Simulation summary

According to HISS, C4H9NO4Se in Pc (at 1 GPa) has a calculated lowest direct band-gap energy E$_{dir}$ of 5.884 eV and an orientationally averaged effective hole mass (harmonic average) of 2.031 m0.
According to r2SCAN, Au4TeSeS6 in P1 has a calculated lowest direct band-gap energy E$_{dir}$ of 1.311 eV.